DFT results

Compound & Space group & Functional & Remark & ΔH_mix relative to Lu₂O₃ (P3̄m1) and La₂O₃ (P3̄m1) [meV/atom] \\
\hline
La3LuO6 & Cm & HSE & doubtful: the cell and its end members may not have kept one structure & 29.86 \\